interstitial O near the interface of amorphous SiO2 on amorphous InGaZnO4 (4.7 Å into the amorphous InGaZnO4 from interface 1, bonded to 1 Ga + 1 In + 1 O at charge +2, bonded to 2 Ga + 2 In at charge -2) was studied in DFT-HSE06 (remark: one site in one model; the glass itself may hold the carrier; includes a wider rearrangement of the stack; the defect moves or rebonds away from this site; not converged with the cell's size; this method missed its lab check), where its thermodynamic transition level ε(0/-2) relative to the valence band maximum of amorphous InGaZnO4 equals 1.94 eV, its (0/-2) charge transition level below the CBM of amorphous InGaZnO4 equals 0.69 eV, its thermodynamic transition level ε(0/-2) relative to the valence band maximum of amorphous SiO2 equals 2.29 eV and its (0/-2) charge transition level below the CBM of amorphous SiO2 equals 5.18 eV.
Zn_Al point defect close to the interface of amorphous Al2O3 on amorphous InGaZnO4 (site in the amorphous Al2O3 film, 5.0 Å off interface 1, CN = 5 (O)) was studied in TASK (remark: one site in one model; the glass itself may hold the carrier; not converged with the cell's size; the same calculation in HSE06 missed its lab check), where its thermodynamic transition level ε(0/-1) relative to the valence band maximum of amorphous InGaZnO4 equals 0.60 eV.